First-principles data

hexagonal tantalum germanide TaGe2 (P6_222), element: Ta
functional: r2SCAN+rVV10
field gradient Vzz at Ta: 5.03 10²¹ V/m²
asymmetry η of the gradient at Ta: 0.55
quadrupole coupling of ¹⁸¹Ta: 385.86 MHz
frequency of ¹⁸¹Ta's highest NQR line: 80.07 MHz

orthorhombic tantalum cobalt silicide TaCoSi (Pnma)
functional: r2SCAN+rVV10
field gradient Vzz at Ta: -13.39 10²¹ V/m²
asymmetry η of the gradient at Ta: 0.51
frequency of ¹⁸¹Ta's highest NQR line: 213.96 MHz
quadrupole coupling of ¹⁸¹Ta: 1025.99 MHz

tetragonal tantalum cobalt silicide TaCo2Si2 (I4/mmm)
functional: r2SCAN+rVV10
field gradient Vzz at Ta: -3.91 10²¹ V/m²
asymmetry η of the gradient at Ta: 0.00
frequency of ¹⁸¹Ta's highest NQR line: 64.20 MHz
quadrupole coupling of ¹⁸¹Ta: 299.60 MHz

C40 TaSi2 (P6_222)
functional: r2SCAN+rVV10
field gradient Vzz at Ta: 6.86 10²¹ V/m²
asymmetry η of the gradient at Ta: 0.86
frequency of ¹⁸¹Ta's highest NQR line: 103.73 MHz
quadrupole coupling of ¹⁸¹Ta: 525.50 MHz